{"compound": "a-Si₃N₄ surface bearing 4.3 NH₂ groups and 4.3 NH groups per nm²", "system": "reaction Ru(tmm)(CO)3 → Ru(tmm)(CO)2* + CO (Ru(tmm)(CO)3 = tricarbonyl(trimethylenemethane)ruthenium) at a full inhibitor layer of hexafluoroacetylacetone (enol) (bound by Hhfac + NH2* → C5HO2F6* + NH3; 1.7 per nm²), less one molecule per cell,, 1.16 nm² surface unit cell, gas-phase pressure of 10 Pa", "method": "transition-state theory on rev-vdW-DF2//r2SCAN+rVV10", "remark": "not checked against measurements; an unconfirmed saddle; its edge-sharing tetrahedra may be unusually reactive; one patch of a glass that a learned potential made; the slab has a lower form; with estimated vibrations", "E_a(from adsorbed state, 250 °C) in the Arrhenius rate law [eV]": 1.86, "base-10 logarithm of the unimolecular rate constant from the adsorbed state in s⁻¹ at 250 °C": -4.5, "common logarithm of the rate coefficient for the reverse process (per second) at 250 °C": 6.9, "log10 of the reaction probability at 250 °C": -16.8}
{"compound": "reaction RhOBr₂(g) + e⁻ → RhOBr⁺(g) + Br⁻(g) + e⁻", "method": "r2SCAN-D4//ωB97X-D3(BJ)", "remark": "not checked against measurements; a ground state's spin is unsure", "thermochemical threshold E_th(0 K) [eV]": 8.90}
{"compound": "the gas-phase reaction SiMe3(OMe) → SiHMe3 + HCHO", "method": "CCSD(T)//PBE0-D3(BJ)", "remark": "not checked against measurements", "molar enthalpy of reaction, Δ_rH_m, at 298 K [kJ mol⁻¹]": 188.8}
{"compound": "bare W(110) versus amorphous Si2N2O with 1.7 NH2, 3.4 OH and 3.4 NH per nm²", "system": "initial uptake of tetrakis(dimethylamido)hafnium after the inhibitor aniline (100 Pa; a layer with a one-molecule gap in each cell wherever it stays), under 10 Pa of precursor", "method": "transition-state theory on r2SCAN+rVV10 (no better than guessing on published processes)", "remark": "this method missed its lab check on sticking probabilities; first steps on ideal surfaces, not a film's selectivity; one patch of a glass that a learned potential made; the limits are for a further step that takes 1 s or no time; the slab has a lower form; this approach missed its lab check on selectivity; uptake on W(110) may be too high", "lower limit of log10 of the uptake-rate ratio W(110)/Si₂N₂O at 350 °C": 2.0, "upper bound for the uptake rate on W(110) relative to that on Si₂N₂O, as log10, at 350 °C": 3}
{"compound": "second transition state in the aqueous cleavage of the Si-O bond of Si(OH)3-OSi(OH)3 (a cluster model of SiO2) by water (helped by F⁻)", "system": "3 further explicit waters, etchant at 1 mol/L, associative path; at this point: Si-O breaks and H transfer", "method": "ωB97M-V/SMD//B3LYP-D4", "Wiberg index of the scissile Si–O bond to the leaving group": 0.40, "IAO-derived charge of the silicon center [e]": 1.88, "leaving O atom charge (IAO) [e]": -0.92}
{"compound": "ferroelectric LiNbO3", "space_group": "R3c", "system": "Ti on Li's site", "method": "DD-RSH-CAM", "remark": "this method missed its lab check", "most positive thermodynamically stable charge state [e]": 3, "lowest stable charge state q [e]": 0.00}
{"compound": "gas-phase reaction [WOCl4]2 → 2 WOCl4", "method": "a collision-limit estimate on CCSD(T)//PBE0-D3(BJ)", "remark": "not checked against measurements; at the collision or kT/h limit", "log10 of the upper-bound first-order rate constant (s⁻¹) in the high-pressure limit at 200 °C": 13.0}
{"compound": "amorphous InZnO_x (In/Zn = 2/1)", "system": "In atom (bonded to 5 O; to 6 O without the defect; 3.78 Å from the defect) at an O vacancy holding one H (charge -1; as H on metal; the missing O was bonded to 3 In; nearest metals In at 2.0 Å, In at 2.0 Å, In at 2.2 Å, In at 3.3 Å and In at 3.8 Å)", "method": "LAK on r2SCAN geometries", "remark": "such values missed their lab check, which had only other elements; a learned potential made the glass; the structure isn't a minimum in HSE06; it may ionize in a larger cell; metals trap two of the electrons, and in HSE06 such forms are almost never as stable as charge +1; includes a lasting rearrangement of the glass", "¹¹⁵In nuclear quadrupole coupling constant (C_Q) [MHz]": -307}
{"compound": "surface reaction CH₂CC_ads → CHCC_ads + H_ads on single-crystal Ir(211)", "method": "RPBE//rev-vdW-DF2", "remark": "not checked against measurements", "reaction energy for separately adsorbed reactants and products [eV]": 0.39}
{"compound": "BiNa", "space_group": "P4/mmm, no. 123", "system": "r²SCAN geometry", "method": "LAK", "remark": "without dispersion, so weakly bound layers or chains may lie too far apart; the lattice has imaginary phonons at 295 K in one or more functionals", "Fermi velocity averaged over the Fermi surface [×10⁵ m/s]": 14.7}
{"compound": "the first intermediate in the aqueous cleavage of the Si-O bond of SiF3-OB(OH)2 (a cluster model of borosilicate glass) by acid hydrolysis with H3O⁺", "system": "3 further explicit waters, etchant at 1 mol/L, associative path; at this point: adduct", "method": "ωB97M-V/SMD//B3LYP-D4", "Wiberg index of the scissile Si–O bond to the leaving group": 0.67, "IAO-derived charge of the silicon center [e]": 2.06, "leaving O atom charge (IAO) [e]": -0.88}
{"compound": "Ti at the coincidence boundary between Cu (111) and hexagonal wurtzite AlN (0001̄) terminated by N", "system": "most stable site, solute coverage 1 atom per 0.72 nm², 13:9 coincidence cell, 13.9° rotation, AlN strained -2.2% and -2.2%", "method": "r2SCAN", "remark": "an idealized interface, with no sites tried inside the AlN", "minimum Ti-N distance from the solute [angstrom]": 2.08, "minimum Ti-Cu distance from the solute [angstrom]": 2.56, "minimum Ti-Al distance from the solute [angstrom]": 2.71, "Q_Bader(Ti solute) [e]": 1.73, "atomic magnetic moment of the Ti solute, Hirshfeld partitioning [μ_B]": 0.00, "V_Vor(Ti solute) [Å³]": 12.6}
{"compound": "SiO2 on Si(001) (model 3)", "system": "O vacancy (charge 0; 0.4 Å into the Si from the interface; nearest its centre are Si at 1.4 Å, Si at 1.4 Å and O at 2.4 Å) in a stack", "method": "PBEsol on HSE06 geometries", "remark": "atoms' shifts narrowly missed their lab check; one small model of the interface", "defect-induced initial-state Si 2p core-level shift for one atom 3.2 Å from the defect center [eV]": 0.10, "defect-induced initial-state Si 2p core-level shift for one atom 3.3 Å from the defect center [eV]": 0.08, "defect-induced initial-state O 1s core-level shift for one atom 3.3 Å from the defect center [eV]": 0.06, "defect-induced initial-state Si 2p core-level shift for one atom 3.7 Å from the defect center [eV]": -0.05, "change in Si 2p binding energy on introducing the defect (initial-state model, 2-atom average at 3.9 Å from the defect centre) [eV]": -0.03, "change in Si 2p binding energy on introducing the defect (initial-state model, 2-atom average at 4.1 Å from the defect centre) [eV]": 0.11}
{"compound": "amorphous phase of InGaZnO₄ (270 K/ps quench)", "system": "Zn atom (bonded to 4 O and 1 H; to 4 O without the defect; 1.97 Å from the defect) at interstitial H (charge -1; as H on metal; nearest metals Ga at 1.8 Å, Zn at 1.8 Å, Zn at 2.0 Å, Ga at 2.7 Å and In at 3.5 Å)", "method": "r2SCAN", "remark": "not checked against measurements; a learned potential made the glass; usually not the lowest form at this charge; without the cell's charged background, about 0.2 eV higher per unit of positive charge; with the core hole its sign may differ", "initial-state contribution to the Zn 1s binding energy shift from the average over Zn atoms in the defect-free film [eV]": -0.26, "ΔE_B(Zn 1s, initial state) with respect to the same site in the defect-free cell [eV]": 0.01}
{"compound": "5-atom Ag cluster on the clean buckled-dimer Si(100)-p(2×2) surface", "system": "most stable configuration found, no reaction with the surface", "method": "PBEsol", "remark": "the same calculation in r2SCAN+rVV10 missed its lab check", "energy per atom relative to the bulk metal [eV]": 0.19, "per-atom atomization energy of the supported cluster, to free atoms and the bare surface [eV]": 2.90, "splitting energy into 3-atom + 2-atom adsorbed clusters [eV]": 0.89}
{"compound": "charge-compensated Al/Si co-doped polar orthorhombic Hf₀.₅Zr₀.₅O₂ (Pca2_1) with Al on 12.5% and Si on 6.25% of cation sites and vacancies on 3.12% of O sites", "system": "cell and ions relaxed to zero stress, single Hf₁₃Zr₁₃Al₄Si₂O₆₂ SQS cell", "method": "LDA", "remark": "not checked against measurements", "⟨ε_∞⟩": 5.00}